HSE run on m-HfO2, Y(Hf)–N(O) complex, charge -1, spin 1/2, on the O site with 4 Hf at a mean 2.20 Å, about C1 symmetry, nucleus: Hf with 6 O at 2.06 to 2.24 Å and 1 N at 2.22 Å, 2.22 Å from the atom with the most spin (remark: this charge is never the stable one; the isotropic part lacks core polarization) finished: isotropic hyperfine coupling constant of ¹⁷⁷Hf = -18.5 MHz, ¹⁷⁷Hf dipolar HFC A_dip (A∥ = A_iso + 2A_dip) = -0.92 MHz